Calculated properties

With r²SCAN, we obtain for Mn2BeB in Amm2 a shear modulus of elasticity of 138 GPa and a Young's modulus (Y) of 316 GPa.

Calculations on CoGaAs in F-43m with r²SCAN yield a shear modulus of elasticity of 37 GPa and a Young's modulus (Y) of 102 GPa.

Calculations on Li3Ag2F4 in No. 164 with r²SCAN yield a shear modulus of elasticity of 34 GPa and a Young's modulus (Y) of 90 GPa.

With GGA-PBEsol, we obtain for CaIn5Pb2 in No. 123 a shear modulus of elasticity of 12 GPa and a Young's modulus (Y) of 33 GPa.